- NaCa12Sn4SbTe18 (Cm): r2SCAN E_form -1.39 eV atom⁻¹
- C3 La2 Nb2 (P21/m): r2SCAN E_form -0.41 eV atom⁻¹
- SrB5C2N2H3 (Cm): HSE06 E_form -0.62 eV atom⁻¹
- beta-silver molybdate: r2SCAN+rVV10 E_form -1.32 eV atom⁻¹ [expt.: formation enthalpy -200.4 kcal/mol]